Compound & Space group & Method & Computed band gap [eV] \\
\hline
Nb6O13 & C2/m & HSE06 & 0.00 \\